## chalcopyrite-type CuPN2
r²SCAN results
ρ: 5.31 g/cm^3
E_compound − E_competing phases: 25 meV atom⁻¹

## PtGeTe (space group Pca2_1, no. 29), temperature: 300, bands: hse06, doping: 19
r²SCAN's bands fitted to HSE06's (with spin-orbit coupling) results
E_g used (HSE06+SOC, < 0 for band overlap): 0.32 eV

## TbPoF (space group P2_13, no. 198)
r²SCAN results
remark: 4f moments left out
magnetization M: 0.00 μ_B/atom

## Cs2Te2S (space group Cc, no. 9)
DD-r²SCANH with spin-orbit coupling results
DD-r2SCANH minimum direct gap minus fundamental gap: 0.05 eV

## DyHf4Hg5 (space group Cmmm, no. 65)
r²SCAN results
remark: 4f moments left out
magnetization M: 0.00 μ_B/atom

## CsZnF3 (space group P6_3/mmc, no. 194), (11-26) facet
r²SCAN results
ionization energy: 6.47 eV

## Be2AlPN4 (space group P-4m2, no. 115)
HSE results
computed VBM–CBM gap: 2.03 eV

## Y3GeSe2 (space group Immm, no. 71), spin-orbit: if heavy
phonons alone in r²SCAN, at 300 K results
phonon contribution to the electrical resistivity at 300 K at the r2SCAN level, with any spin-orbit coupling (SOC) correction included: 20.01 μΩ cm
electron MFP at 300 K (r²SCAN, incl. SOC correction if any): 11.6 nm

## Sc2B2S (space group P-6m2), (11-22) surface
r²SCAN results
γ_surf: 1.71 J/m^2

## Mg3Zn3Mn2Mo7ON14 (space group P3m1)
r²SCAN results
V/N: 9.8 Å3/atom

## NaCd12In (space group Fm-3c)
r²SCAN results
formation energy per atom: -0.02 eV atom⁻¹

## K2Na6PdGa (space group P4/nmm), no spin
r²SCAN results
computed VBM–CBM gap: 0.00 eV

## Ho3S4 (space group I-43d, no. 220)
r²SCAN results
ρ: 7.35 g/cm^3
E_compound − E_competing phases: 119 meV atom⁻¹
density of states at the Fermi level: 0.60 per eV per atom

## Sr4SiBi4 (space group P-43n, no. 218)
r²SCAN+rVV10 results
magnetization M: 0.00 μ_B/atom

## Na2VTe2 (space group R-3m, no. 166), (0001) facet
r²SCAN+rVV10 results
γ_surf: 0.28 J/m^2

## VB2O5 (space group C2)
r²SCAN+U results
ρ: 3.19 g/cm^3